{"compound": "HfZrNb2Se8", "space_group": "P2/m", "method": "MACE-MPA-0 (machine-learned potential)", "remark": "without LO-TO splitting", "highest zone-center phonon frequency [cm-1]": 204}
{"compound": "Li2BaSrH6", "space_group": "P4/mmm", "method": "PET-MAD-S 1.6 (machine-learned potential)", "remark": "without LO-TO splitting", "highest zone-center phonon frequency [cm-1]": 1174}
{"compound": "O4SiTi", "space_group": "Cmmm", "system": "(010)-plane biaxial strain: +1.6%, cell clamped out of plane", "method": "PBE", "remark": "without LO-TO splitting", "highest zone-center phonon frequency [cm-1]": 801}
{"compound": "NiBi2SnO6", "space_group": "Cm", "method": "MACE-MPA-0 (machine-learned potential)", "remark": "not the ground state; without LO-TO splitting", "highest zone-center phonon frequency [cm-1]": 631}